First-principles data

Crystal & Space group & Functional & Result \\
\hline
Pd$_{2}$Ag$_{6}$Au & P4$_{2}$/mnm & r2SCAN & occupation n_4d per Pd atom 9.6; E$_{F}$-referenced center of mass of the occupied Pd 4d partial DOS -2.12 eV; occupation n_4d per Ag atom 9.9; E$_{F}$-referenced center of mass of the occupied Ag 4d partial DOS -4.61 eV; occupation n_5d per Au atom 9.8; E$_{F}$-referenced center of mass of the occupied Au 5d partial DOS -4.24 eV \\
K3Li2NbF9 & P-3m1 & HSE06 & calculated E$_{g}$ 2.30 eV \\
Y$_{5}$AuSn$_{3}$ & P6$_{3}$/mcm & r2SCAN & magnetic moment at the Sn site -0.04 μ_B \\
Nb2Fe3Pt4 & C2/m & r2SCAN & average Bader volume of Nb 12.6 Å^3; average Bader volume of Fe 11.2 Å^3; average Bader volume of Pt 18.5 Å^3 \\
TiNb$_{2}$Ga & P4/mmm & r2SCAN & titanium electric field gradient (V$_{zz}$) -5.15 ×10²¹ V/m²; Ti quadrupolar asymmetry parameter η$_{Q}$ 0.00; magnitude of C$_{Q}$(Ti) 30.8 MHz; highest-frequency Ti NQR line 6.59 MHz; niobium electric field gradient (V$_{zz}$) -4.00 ×10²¹ V/m²; Nb quadrupolar asymmetry parameter η$_{Q}$ 0.70 \\
Sc$_{2}$AgZn$_{3}$ & Pmm2 & r2SCAN & hyperbolic window width 0.00 eV; average imaginary part of the interband relative permittivity (800–2500 nm) 35 \\
V$_{2}$Rh$_{3}$Pt$_{3}$ & Pmmm & r2SCAN & atomic volume 14.1 A^3/atom \\
Sr$_{3}$Mg$_{4}$Ga$_{4}$ & Immm & r2SCAN & E$_{f}$ -0.33 eV per atom \\